Computed values

| Compound | Space group | Functional | Absorption of a small sphere in water (400 to 700 nm) [μm²/μm³] | Absorption of a small sphere in water (700 to 1350 nm) [μm²/μm³] |
|---|---|---|---|---|
| orthorhombic V₂Rh₃Ir₃ | Amm2 | DFT-r2SCAN | 5.4 | 2.1 |
| monoclinic Ca₂Ga₃Si | Cm | DFT-r2SCAN | 11 | 5.6 |
| orthorhombic BaAuSn₄ | Cmcm | DFT-r2SCAN | 13 | 3.8 |
| orthorhombic RhZnGa | Pmmm | DFT-r2SCAN | 33 | 7.2 |
| hexagonal Ba₂SrZn₆ | P6/mmm | DFT-r2SCAN | 40 | 5.8 |
| orthorhombic Y₂InSn₃ | Cmmm | DFT-r2SCAN | 14 | 4.8 |
| tetragonal PdCu₄ | P4₂/m | DFT-r2SCAN | 22 | 4.1 |
| tetragonal Ba₃Nb₂O₅S₂ | I4/mmm | DFT-r2SCAN | 3.4 | 29 |
| BaIr3Zn2 | P6/mmm | DFT-r2SCAN | 20 | 3.3 |
| rhombohedral Sc₂Au₂Zn₁₅ | R3̄m | DFT-r2SCAN | 12 | 4.9 |
| Sr2Ag5Ga5 | Pmmm | DFT-r2SCAN | 20 | 4.7 |
| TiTaMo | C2/m | DFT-r2SCAN | 11 | 4.2 |
| hexagonal CaPd₃Ga₂ | P6/mmm | DFT-r2SCAN | 25 | 4.3 |
| Mg2Cu2Ga3 | C2/m | DFT-r2SCAN | 11 | 3.5 |
| tetragonal La₂TiIr₃Ge₄ | P4̄m2 | DFT-r2SCAN | 18 | 6.2 |
| hexagonal RbHgSb | P6₃/mmc | r2SCAN+rVV10 | 8.4 | 3.2 |
| cubic PdCu₂Ag | Fm3̄m | DFT-r2SCAN | 24 | 4.8 |
| Sr4Mg6F19 | I23 | DFT-r2SCAN | 2.7 | 14 |
| La3Cu2Au4 | C2/m | DFT-r2SCAN | 30 | 3.8 |
| Ca2Rh5InSi2 | P4/mbm | DFT-r2SCAN | 20 | 5.4 |
| tetragonal Ag₄OF₂ | I4/mmm | DFT-r2SCAN | 8.8 | 0.24 |
| orthorhombic CoAl₃ | Pnma | DFT-r2SCAN | 8.9 | 4.3 |
| orthorhombic Zr₂B₃ | Cmcm | DFT-r2SCAN | 13 | 5.7 |
| tetragonal MgAg₃ | I4/mmm | DFT-r2SCAN | 31 | 0.56 |
| monoclinic Ca₈AuIn₂ | C2/m | DFT-r2SCAN | 34 | 6.1 |
| PrNi9Si2 | I41/amd | DFT-r2SCAN | 17 | 3.4 |
| orthorhombic LaPtAg₂ | Cmcm | DFT-r2SCAN | 19 | 6.1 |
| WMoGe4 | P4/mmm | DFT-r2SCAN | 4.5 | 0.82 |
| hexagonal Y₃PtAl₃Si₂ | P6̄2m | DFT-r2SCAN | 10 | 4.1 |
| rhombohedral Pt | R3̄m | DFT-r2SCAN | 12 | 1.8 |
| rhombohedral LaRh₁₂B₆ | R3̄m | DFT-r2SCAN | 13 | 4.4 |
| YAg5Zn2 | Immm | DFT-r2SCAN | 32 | 2.8 |